Simulation summary

Calculations on dilute-limit V incorporation in indium metal in I4/mmm, no. 139 with r²SCAN (remark: it replaces In) yield a heat of solution with respect to the pure elemental solute of 0.70 eV, a solution energy at the solubility limit of 1.07 eV, a volume difference relative to the pure host of -18.1 Å³ per solute atom and a magnetic moment m of the solute of 3.0 μ_B.

Calculations on dilute-limit Te incorporation in layered perovskite distrontium iridium tetroxide with r²SCAN (remark: it replaces Ir; with a chemical potential of -0.06 eV for the replaced atom) yield a heat of solution with respect to the pure elemental solute of -0.75 eV.

With r²SCAN, we obtain for dilute-limit Zn incorporation in Sc3Fe2Si3 in Cmcm, no. 63 (remark: it replaces Fe; with a chemical potential of -0.03 eV for the replaced atom) a heat of solution with respect to the pure elemental solute of 0.31 eV.

Calculations on dilute-limit Cu incorporation in Ta4AlC3 in P63/mmc, no. 194 with r²SCAN (remark: it replaces Al; with a chemical potential of -0.16 eV for the replaced atom) yield a heat of solution with respect to the pure elemental solute of 0.21 eV.

Calculations on dilute B incorporated on the C sublattice (B_C) in Dy5Ge3C in P63/mcm, no. 193 with r²SCAN (remark: Another defect let the crystal relax to a form that is 6 meV per atom lower, so the crystal may be unstable, though in a metal so small a gain may come from the sampling of k-points; with a chemical potential of -0.37 eV for the replaced atom) yield a heat of solution with respect to the pure elemental solute of -0.23 eV.

With r²SCAN, we obtain for a dilute Ba solute in W5Si3 in I4/mcm (remark: it replaces W; with a chemical potential of 0.0 eV for the replaced atom) a heat of solution with respect to the pure elemental solute of 6.41 eV.

Calculations on a dilute As solute in EuZn2Ge2 in P4/nmm with r²SCAN (remark: it replaces Ge; with a chemical potential of -0.06 eV for the replaced atom) yield a heat of solution with respect to the pure elemental solute of -0.53 eV.

Calculations on dilute-limit Ba incorporation in beta1-trinickel silicide with r²SCAN (remark: it replaces Si; with a chemical potential of -1.75 eV for the replaced atom) yield a heat of solution with respect to the pure elemental solute of 4.64 eV.

Calculations on dilute-limit Cu incorporation in gold with r²SCAN (remark: it replaces Au) yield a heat of solution with respect to the pure elemental solute of -0.01 eV, a solution energy at the solubility limit of 0.13 eV, a volume difference relative to the pure host of -5.0 Å³ per solute atom and a maximum binding energy between the solute and a neighbouring vacancy of -0.06 eV.

Calculations on dilute-limit Hf incorporation in W5Si3-type pentavanadium trisilicide with r²SCAN (remark: it replaces V; with a chemical potential of -0.82 eV for the replaced atom) yield a heat of solution with respect to the pure elemental solute of -0.31 eV.

With r²SCAN, we obtain for dilute-limit Si incorporation in monostrontium ruthenate in R-3c, no. 167 (remark: it replaces Ru; with a chemical potential of -1.2 eV for the replaced atom) a heat of solution with respect to the pure elemental solute of -5.56 eV.

Calculations on a dilute W solute in Hf2PdSb3 in P-4m2 with r²SCAN (remark: it replaces Hf; with a chemical potential of -1.07 eV for the replaced atom) yield a heat of solution with respect to the pure elemental solute of 1.49 eV.